DFT results

Calculations on MgCd2O3 (space group P-3m1) (at 300 K) with r2SCAN meta-GGA yield a lattice thermal conductivity κ_L in the a direction of 6.5 W/m·K, a b-direction phonon thermal conductivity k_ph of 6.5 W/m·K and a lattice part of the thermal conductivity along c of 6.0 W/m·K.

Calculations on Ga2SnSe4 (space group Cccm, #66) with r²SCAN + SOC yield a n_i(900 K) of 6e+15 per cm³.

With r2SCAN meta-GGA, we obtain for MoO2Cl2·H2O (space group Pmn21) a powder SHG coefficient of 2.05 pm/V, a largest second-harmonic generation d coefficient for all-parallel polarisations of 2.75 pm/V and a Miller's rule coefficient Δ of 0.121 pm/V.

Calculations on β-NaFeO2-type ZnGeN2 with r2SCAN meta-GGA yield an elastic stiffness C11 of 334 GPa, an elastic stiffness C12 of 130 GPa, an elastic stiffness C13 of 90.1 GPa, an elastic stiffness C22 of 325 GPa, an elastic stiffness C23 of 97.9 GPa and an elastic stiffness C33 of 382 GPa.

With r2SCAN meta-GGA, we obtain for petedunnite (CaZnSi2O6) (600 K) a lattice thermal conductivity κ_L in the a direction of 2.4 W/m·K, a b-direction phonon thermal conductivity k_ph of 2.2 W/m·K and a lattice part of the thermal conductivity along c of 4.5 W/m·K.

Calculations on BaMg2Si2 (space group I4/mmm, #139) with HSE06 + SOC yield an a-axis electrical conductivity per relaxation time σ/τ of the undoped material at 300 K of 88 ×10¹⁸ per Ω m s, an a-axis electrical conductivity per relaxation time σ/τ of the undoped material at 600 K of 91 ×10¹⁸ per Ω m s, an a-axis electrical conductivity per relaxation time σ/τ of the undoped material at 900 K of 95 ×10¹⁸ per Ω m s, an intrinsic σ/τ along c at 300 K of 51 ×10¹⁸ per Ω m s, an intrinsic σ/τ along c at 600 K of 54 ×10¹⁸ per Ω m s and an intrinsic σ/τ along c at 900 K of 61 ×10¹⁸ per Ω m s.

With r²SCAN + SOC, we obtain for electron carriers in monoclinic Sc2O3 a Seebeck coefficient at 900 K and a carrier concentration of 1e+18 cm⁻³ of -787 uV/K, a Seebeck coefficient at 900 K and a carrier concentration of 1e+19 cm⁻³ of -589 uV/K, a Seebeck coefficient at 900 K and a carrier concentration of 1e+20 cm⁻³ of -392 uV/K and a Seebeck coefficient at 900 K and a carrier concentration of 1e+21 cm⁻³ of -200 uV/K.

Calculations on MnGaTaO6 (space group P4_2nm, #102) with r²SCAN+U and HSE06 yield a high-frequency relative permittivity of 5.59, an ionic contribution to the dielectric constant of 18.6, a n of 2.36, an optical birefringence of 0.151, a reflectance R (hν < E_g) of 0.164 and an electronic part of the polarisability (α_el) of 13.4 Å³ per formula unit.

Calculations on L12 Fe3Ga (space group Pm-3m, #221) with r2SCAN meta-GGA yield a scattering efficiency of the most intense Raman band of 0 ×10⁻⁹ per cm per sr and a Raman scattering efficiency integrated over the whole spectrum of 0 ×10⁻⁹ per cm per sr.

With r²SCAN+rVV10, we obtain for SrCa5Se6 (space group C2/m, #12) a vibrational free energy at 50 K of 27 meV per atom, a vibrational free energy at 100 K of 23 meV per atom, a vibrational free energy at 200 K of 3 meV per atom, a vibrational free energy at 298 K of -29 meV per atom, a vibrational free energy at 600 K of -169 meV per atom and a vibrational free energy at 1000 K of -415 meV per atom.

With r2SCAN meta-GGA, we obtain for MgAuF5 (space group P-1, #2) (remark: without LO-TO splitting) a maximum zone-center phonon frequency (no LO-TO splitting) of 615 cm^-1.

With r2SCAN meta-GGA, we obtain for La2ZrO5 (space group Pnma, #62) a high-frequency relative permittivity of 4.25, an ionic contribution to the dielectric constant of 20.4, a n of 2.06, an optical birefringence of 0.025, a reflectance R (hν < E_g) of 0.120 and an electronic part of the polarisability (α_el) of 15.5 Å³ per formula unit.

With r2SCAN meta-GGA, we obtain for Mg3TeO6 (space group R-3) a mean onsite force constant of the magnesium atoms of 157 N/m, a mean onsite force constant of the tellurium atoms of 835 N/m and a mean onsite force constant of the oxygen atoms of 244 N/m.

With r²SCAN + SOC, we obtain for Ga3AsTeSe2 (space group Cm) (remark: The undoped crystal's own electrons and holes change the coefficient by 10 μV/K or more up to 10¹⁸ per cm³ at 600 K and up to 10¹⁹ at 900 K, and the second set's often at heavier doping and lower temperature too. Those values, of which some even have their sign reversed, hang on the gap, and on giving electrons and holes the same relaxation time. r2SCAN usually makes a gap too narrow. HSE06 gives these bands a gap of 0.85 eV) an undoped σ/τ along the least conducting axis at 300 K of 0.00019 ×10¹⁸ per Ω m s, an undoped σ/τ along the least conducting axis at 600 K of 0.031 ×10¹⁸ per Ω m s and an undoped σ/τ along the least conducting axis at 900 K of 0.20 ×10¹⁸ per Ω m s.

Calculations on CoB2O4 (space group C2/c, #15) (600 K) with r²SCAN+U yield a wavenumber below which vibrational modes carry 50% of the heat current of 128 cm^-1 and a wavenumber below which vibrational modes carry 90% of the heat current of 673 cm^-1.

With r2SCAN meta-GGA, we obtain for Ag5Mg3F12 (space group P-62m, #189) an rms thermal displacement of Ag atoms parallel to c at 298 K of 0.150 Å, an Ag RMS displacement ⊥ c at 298 K of 0.148 Å, an rms thermal displacement of Mg atoms parallel to c at 298 K of 0.088 Å, a Mg RMS displacement ⊥ c at 298 K of 0.108 Å, an rms thermal displacement of F atoms parallel to c at 298 K of 0.115 Å and a F RMS displacement ⊥ c at 298 K of 0.126 Å.

Calculations on electron carriers in Cs2CeCl6 (space group P-3m1, #164) with HSE06 + SOC (remark: The electrons are so heavy that they may hop rather than move in bands, which the calculation assumes) yield a maximum S²σ/τ at 300 K of 1.3 ×10¹⁰ W/(m K² s), a maximum S²σ/τ at 600 K of 0.71 ×10¹⁰ W/(m K² s) and a maximum S²σ/τ at 900 K of 0.50 ×10¹⁰ W/(m K² s).

Calculations on hole-type charge carriers in Ba2Lu2O5 (space group Ima2, #46) with r²SCAN + SOC yield a maximum S²σ/τ at 300 K of 8.1 ×10¹⁰ W/(m K² s), a maximum S²σ/τ at 600 K of 24 ×10¹⁰ W/(m K² s) and a maximum S²σ/τ at 900 K of 35 ×10¹⁰ W/(m K² s).

Calculations on RbLaW2O8 (space group C2/m, #12) with r2SCAN meta-GGA yield a √⟨u²⟩ per Cartesian component for Rb at 0 K of 0.048 Å, a √⟨u²⟩ per Cartesian component for La at 0 K of 0.034 Å, a √⟨u²⟩ per Cartesian component for W at 0 K of 0.029 Å and a √⟨u²⟩ per Cartesian component for O at 0 K of 0.058 Å.

With r2SCAN meta-GGA, we obtain for Ba3Bi2TeO9 (space group P-3c1, #165) a shortest Te–O bond length of 1.94 Å, a shortest Bi–O bond length of 2.20 Å and a shortest Ba–O bond length of 2.70 Å.

With r²SCAN+U, we obtain for Rb2MnF4 (space group I4/mmm) a vibrational free energy at 50 K of 33 meV per atom, a vibrational free energy at 100 K of 28 meV per atom, a vibrational free energy at 200 K of 9 meV per atom, a vibrational free energy at 298 K of -22 meV per atom, a vibrational free energy at 600 K of -157 meV per atom and a vibrational free energy at 1000 K of -396 meV per atom.

With r2SCAN meta-GGA, we obtain for LaPtAl (space group Pnma, #62) a mean onsite force constant of the lanthanum atoms of 101 N/m, a mean onsite force constant of the platinum atoms of 87 N/m and a mean onsite force constant of the aluminum atoms of 91 N/m.

Calculations on Cu3VTe2S2 (space group Cmm2) with r2SCAN meta-GGA yield a mean atomic volume of 22.5 Å³/atom.

With HSE06 + SOC, we obtain for electron carriers in InSiS3 (space group P-31m, #162) a Seebeck coefficient at 900 K and a carrier concentration of 1e+18 cm⁻³ of -471 uV/K, a Seebeck coefficient at 900 K and a carrier concentration of 1e+19 cm⁻³ of -281 uV/K and a Seebeck coefficient at 900 K and a carrier concentration of 1e+20 cm⁻³ of -150 uV/K.

Calculations on Ga-1212 (Sr2YCu2GaO7) with r2SCAN meta-GGA yield a mean onsite force constant of the strontium atoms of 112 N/m, a mean onsite force constant of the yttrium atoms of 176 N/m, a mean onsite force constant of the copper atoms of 243 N/m, a mean onsite force constant of the gallium atoms of 355 N/m and a mean onsite force constant of the oxygen atoms of 169 N/m.

Calculations on Sr3AsN (space group Imma, #74) with r²SCAN and r²SCAN+rVV10 yield a high-frequency relative permittivity of 7.14, an ionic contribution to the dielectric constant of 19.8, a n of 2.67, an optical birefringence of 0.020, a reflectance R (hν < E_g) of 0.207 and an electronic part of the polarisability (α_el) of 20.8 Å³ per formula unit.

Calculations on SiSe (space group Cmc2_1, #36) with r²SCAN+rVV10 and r²SCAN yield a Raman shift of the strongest line of 63 cm^-1, an integrated intensity of the strongest Raman line as a percentage of the total of 83, a scattering efficiency of the most intense Raman band of 50000 ×10⁻⁹ per cm per sr, a Raman scattering efficiency integrated over the whole spectrum of 60000 ×10⁻⁹ per cm per sr and a mean optical dielectric constant of 7.65.

Calculations on Sr7CaPt2O12 (space group R32, #155) (600 K) with r2SCAN meta-GGA yield a wavenumber below which vibrational modes carry 50% of the heat current of 58 cm^-1 and a wavenumber below which vibrational modes carry 90% of the heat current of 137 cm^-1.

With r²SCAN+rVV10 and r²SCAN, we obtain for MgCdSe2 (space group P3m1, #156) a Raman shift of the strongest line of 179 cm^-1, an integrated intensity of the strongest Raman line as a percentage of the total of 41, a scattering efficiency of the most intense Raman band of 44 ×10⁻⁹ per cm per sr, a Raman scattering efficiency integrated over the whole spectrum of 110 ×10⁻⁹ per cm per sr and a mean optical dielectric constant of 5.16.

With r²SCAN and HSE06, we obtain for olivine Fe2SiS4 a frequency of the most intense IR-active phonon of 533 cm^-1, an integrated intensity of the strongest infrared absorption band of 659 km/mol, a total integrated IR intensity of 2838 km/mol and a maximum polar-mode LO frequency ω_LO of 573 cm^-1.

With r²SCAN+U, we obtain for CaZnCoF6 (space group P-31c) a shortest Zn–F bond length of 2.03 Å, a shortest Co–F bond length of 2.04 Å and a shortest Ca–F bond length of 2.28 Å.

With r2SCAN meta-GGA, we obtain for luberoite (Pt5Se4) (300 K) a wavenumber below which vibrational modes carry 50% of the heat current of 48 cm^-1 and a wavenumber below which vibrational modes carry 90% of the heat current of 99 cm^-1.